Crystal & Symmetry & Case & Theory & Remark & Result \\
\hline
WCrSi4 & Cmmm & (100) surface, 6.7 Å film & PBE & doubtful & electronic density of states near the Fermi level (within about 0.2 eV) 0.783 states/eV per atom \\
rhombohedral ordered MnS₀.₅Se₀.₅ & R3̄m, rhombohedral & - & PBEsol & - & lattice parameter a 3.661 Å; c lattice constant 17.71 Å \\